Computed values

HSE06 hybrid DFT run on LaHf2F11 (Ibam) finished: theoretical band-gap energy = 9.01 eV
r2SCAN meta-GGA run on cubic NiZr₆Cl₁₅ (nickel zirconium chloride) (Im-3m, #229) finished: ⟨μ_spin(Ni)⟩ including induced moments = 0.96 μ_B
r²SCAN+rVV10 shifted to the HSE06 gap run on hexagonal CsTmS₂ (cesium thulium sulfide) (P6₃/mmc, #194) (remark: 4f levels left out) finished: lowest photon energy with direct absorption coefficient α_dir ≥ 1 μm⁻¹ = 3.85 eV, theoretical onset energy in excess of the band gap E_g = 0.78 eV, lowest photon energy with direct absorption coefficient α_dir ≥ 10 μm⁻¹ = 3.99 eV, α_direct at λ = 589 nm = 0.00 per μm, ideal solar cell efficiency for a 0.5 μm thick absorber with direct absorption only = 0.1 %
r2SCAN meta-GGA run on tetragonal La₂Pt₄Sn₃Ge (lanthanum platinum tin germanide) (P-4m2, #115) finished: Sn 5s electron count per atom (filled states) = 1.4, mean energy of the filled tin 5s states measured from the Fermi level = -8.04 eV, Sn 5p electron count per atom (filled states) = 2.7, mean energy of the filled tin 5p states measured from the Fermi level = -3.45 eV, Ge 4s electron count per atom (filled states) = 1.5, mean energy of the filled germanium 4s states measured from the Fermi level = -8.93 eV
r2SCAN meta-GGA run on cubic Ca₆GeO₈ (Fm-3m, #225) finished: Ge 4s electron count per atom (filled states) = 0.7, occupied Ge 4s band centre relative to the VBM = -6.30 eV, Ge 4p electron count per atom (filled states) = 1.0, occupied Ge 4p band centre relative to the VBM = -3.24 eV, O 2p electron count per atom (filled states) = 5.3, occupied O 2p band centre relative to the VBM = -1.22 eV
r2SCAN meta-GGA run on orthorhombic Dy₂Rh₃Si₅ (dysprosium rhodium silicide) (Ibam, #72) finished: ρλ product along the least favorable axis = 34.4 ×10⁻¹⁶ Ω m²
r2SCAN meta-GGA run on cubic La-Ir-Ga compound La₄IrGa₁₂ (Im-3m, #229) finished: La 5d partial density of states at the Fermi level per eV per La atom = 0.38, La 4f partial density of states at the Fermi level per eV per La atom = 0.10, Ir 5d partial density of states at the Fermi level per eV per Ir atom = 0.47, Ga 4s partial density of states at the Fermi level per eV per Ga atom = 0.057, Ga 4p partial density of states at the Fermi level per eV per Ga atom = 0.24
r²SCAN+U+rVV10 run on CoPdBr4 (C2/c) finished: effective mass of electrons = 1.40 m₀
r2SCAN meta-GGA run on Mg2TiTa2N6 (C2/m) finished: bulk elastic modulus = 184 GPa
r²SCAN+U run on cubic Ra₂NbMoO₆ (radium niobium molybdenum oxide) (Fm-3m, #225) finished: energy above the hull (EAH) = 0.0 meV per atom, crystallographic density D_x = 8.49 g/cm³, formation enthalpy with spin-orbit coupling = -2.945 eV/atom
r2SCAN meta-GGA run on orthorhombic Cr₂B₃ (chromium boride) (Cmcm, #63) finished: absorption cross section per unit volume of a small sphere in water from 400 to 700 nm = 15 μm²/μm³, absorption cross section per unit volume of a small sphere in water from 700 to 1350 nm = 4.6 μm²/μm³
r²SCAN+rVV10 run on triclinic AgMoBrCl₆ (P1, #1) finished: hole DOS mass m_dh = 3.1 m₀, effective valence band density of states (300 K) = 1.3e+20 cm^-3, energy offset between the first and second valence bands = 0.21 eV
r2SCAN meta-GGA run on monoclinic Co₄Au₂Si₇ (cobalt gold silicide) (C2/m, #12) finished: imaginary part of the interband dielectric function at 0.5 eV = 59, imaginary part of the interband dielectric function at 0.75 eV = 26, imaginary part of the interband dielectric function at 1 eV = 18, imaginary part of the interband dielectric function at 1.25 eV = 14, imaginary part of the interband dielectric function at 1.5 eV = 16, imaginary part of the interband dielectric function at 2 eV = 17
r²SCAN+U run on orthorhombic Mg₁₄MnCrO₁₆ (magnesium manganese chromium oxide) (Pmmm, #47) finished: hole effective mass along [100] = 4.8 m₀, effective hole mass along the crystallographic c axis = 34 m₀
r²SCAN+U run on KPuV2O8 (C2/m) finished: V 3d electron count per atom (filled states) = 2.9, occupied V 3d band centre relative to the VBM = -3.11 eV, O 2p electron count per atom (filled states) = 4.7, occupied O 2p band centre relative to the VBM = -2.20 eV
r2SCAN meta-GGA run on orthorhombic Ag-Au-Bi compound Ag₆Au₅Bi (Cmmm, #65) finished: color coordinate L* = 91, a* (CIELAB colour) = -2, b* coordinate in CIELAB colour space = 10, CIELAB chroma C* = 11